First-principles data

We ran PBEsol+SOC on a manganese-for-silicon substitution (Mn_Si) in Bi2O9Si3 (P63/m) (substituted fraction x = 1/6) and found that its cell spin magnetic moment is 2.99 Bohr magnetons, its maximum local spin moment is 2.512 Bohr magnetons and its magnitude of the largest atomic orbital magnetic moment is 0.030 Bohr magnetons.